Computed values

At the r2SCAN level, a Zn atom (bonded to 5 O; to 4 O without the defect; 2.41 Å from the defect) at interstitial H (charge -1; as a hydroxyl; nearest metals Zn at 2.4 Å, Ga at 2.5 Å, In at 2.5 Å, In at 2.8 Å and Ga at 3.2 Å) in low-density non-crystalline InGaZnO4 (mass density 5.53 g/cm³) (remark: such values missed their lab check; a learned potential made the glass; metals trap two of the electrons, and in HSE06 such forms are almost never as stable as charge +1; includes a lasting rearrangement of the glass) shows a quadrupole coupling C_Q of ⁶⁷Zn of -18.0 MHz and a field-gradient asymmetry η of 0.73.